{"compound": "Au4GaSn", "space_group": "Cmc21", "method": "r²SCAN", "lightness in the CIE L*a*b* color space": 91, "redness (a*)": -1, "CIELAB b*": 3, "CIELAB chroma": 3}
{"compound": "NbCoZn", "space_group": "P-62m", "method": "r²SCAN", "lightness in the CIE L*a*b* color space": 82, "redness (a*)": 1, "CIELAB b*": 1, "CIELAB chroma": 1}